First-principles data

* ordered Zr₀.₅Ti₀.₅S₃, freestanding sheet, +3% equibiaxial in-plane strain: LAK (remark: doubtful) electron affinity 5.04 eV
* cadmium zinc tin oxide CdZnSn₂O₆ (space group R3): PBEsol mean electron effective mass 0.17 electron masses